| formula | symmetry | case | theory | result |
|---|---|---|---|---|
| Ti2IrSi2 | C2/m | Ru substituting for Ir, 1 in 6 | r2SCAN+rVV10 | substitutional energy 0.47 eV |
| AlGaRu₄Sc₂ | P4/mmm | point defect Ru_{Sc}⁰ (site 1 of 2), periodic cell with 32 atoms | HSEsol | density of states within about 0.4 eV of the Fermi energy 0.777 states/eV per atom |